Computed values

Y3Mg4 (I4/mmm); r²SCAN; absorption of a small sphere in water (400 to 700 nm) 21 μm²/μm³; absorption of a small sphere in water (700 to 1350 nm) 5.7 μm²/μm³
HfCu4Si2 (P4_2/mnm); r²SCAN; absorption of a small sphere in water (400 to 700 nm) 16 μm²/μm³; absorption of a small sphere in water (700 to 1350 nm) 6.1 μm²/μm³
MoP2 (molybdenum diphosphide) (C2/m); r²SCAN; absorption of a small sphere in water (400 to 700 nm) 6.2 μm²/μm³; absorption of a small sphere in water (700 to 1350 nm) 3.7 μm²/μm³
Bi (I4/mmm); r²SCAN+rVV10; absorption of a small sphere in water (400 to 700 nm) 7.1 μm²/μm³; absorption of a small sphere in water (700 to 1350 nm) 2.9 μm²/μm³
Ni2IrPt (P4/mmm); r²SCAN; absorption of a small sphere in water (400 to 700 nm) 9.9 μm²/μm³; absorption of a small sphere in water (700 to 1350 nm) 1.8 μm²/μm³
TiTe2 (titanium ditelluride) (P6_3mc); r²SCAN+rVV10; absorption of a small sphere in water (400 to 700 nm) 13 μm²/μm³; absorption of a small sphere in water (700 to 1350 nm) 7.7 μm²/μm³
Ag5Zn4Al (P4/mmm); r²SCAN; absorption of a small sphere in water (400 to 700 nm) 16 μm²/μm³; absorption of a small sphere in water (700 to 1350 nm) 2.4 μm²/μm³
YScAgIn (F-43m); r²SCAN; absorption of a small sphere in water (400 to 700 nm) 18 μm²/μm³; absorption of a small sphere in water (700 to 1350 nm) 6.7 μm²/μm³